First-principles data

The reaction Ta-O + CH3OH → Ta-OCH3 + H-O of one molecule with one Ta-O bond in a-Ta₂O₅ (at one 1.97 Å bond picked for a low transition state and for a low product, with the attacked Ta bonded to 6 O, and the leaving O to 2 Ta at an angle of 171° to the bond, with the molecule beside it, before it reacts) was studied in r2SCAN+rVV10 (remark: a learned potential made the glass; other bonds change too), where its attacked-Ta Bader charge equals 2.96 e, its partial charge (Bader) on the leaving O equals -1.17 e, its net Bader charge on the reacting molecule's O equals -1.22 e and its Bader charge on the transferred H atom equals 0.65 e.